HBr(ads) on clean Ru(10-10) (associative (non-dissociative) adsorption at 1.09 nm⁻²) was studied in vdW-DF2 (remark: at best metastable, as a reacted form is lower in r2SCAN+rVV10), where its shortest Br-Ru bond length between adsorbate and surface equals 3.06 angstrom.